Simulation summary

Calculations on orthorhombic PdNi$_3$Si$_8$ [Cmmm, orthorhombic] with PBEsol yield a ρ of 5.098 g/cm^3, a mean nearest-neighbour distance of 2.349 Å, a unit-cell parameter a of 7.707 Å, a b lattice parameter of 11.13 Å, a c lattice constant of 3.851 Å and a mean Pd-site bond distance (CN = 8) of 2.448 Å. Calculations on cubic Laves phase ThIr$_2$ with AM05 yield a theoretical band gap of 0.0 eV. Experimentally, it has a band gap of 0 eV (a metal, no gap).